DFT results

[r²SCAN on HSE06 geometries] wurtzite GaN (space group P63mc), Fe on Ga's site next to a vacancy of N, charge +2, spin 2, about Cs symmetry, nucleus: Ga with 4 N at 1.94 to 1.97 Å, 3.03 Å from the atom with the most spin, mean of 2 alike (remark: the isotropic part lacks core polarization; in a test radical the isotropic part was over 25% off the all-electron value): gallium-69 contact hyperfine constant = 8.44 MHz, anisotropic part (A∥ − a_iso)/2 of the ⁶⁹Ga hyperfine interaction = 1.17 MHz
[DD-PBE0 on HSE06 geometries] IGZO (InGaZnO4) (space group No. 10), Sn(In)–V(Zn) center, Ga and Zn ordered in rows, charge 0, spin 1/2, on the In site with 6 O at a mean 2.19 Å, about C1 symmetry, nucleus: Ga with 4 O at 1.82 to 1.89 Å, 2.41 Å from the atom with the most spin (remark: this charge is never the stable one; the isotropic part lacks core polarization): gallium-69 contact hyperfine constant = -54.3 MHz, anisotropic part (A∥ − a_iso)/2 of the ⁶⁹Ga hyperfine interaction = 1.05 MHz